DFT results

compound & space group & case & theory & remark & lattice thermal conductivity along the a axis within a single 100 nm grain [W/mK] & b-axis lattice thermal conductivity of a single 100 nm grain [W/mK] & κ$_{L}$ along c in a single 100 nm grain [W/mK] \\
\hline
Cs2CoFeS4 & Fddd & at 300 K & r2SCAN+rVV10 & These force constants put the top of the spectrum at 387 cm⁻¹, where frozen waves give 444, so the fit is doubtful & 2.4 & 0.63 & 0.34 \\
Ag$_{2}$AlBO$_{4}$ & I$\bar{4}$ & evaluated at temperature T = 600 K & r2SCAN meta-GGA & - & 1.6 & 1.6 & 1.5 \\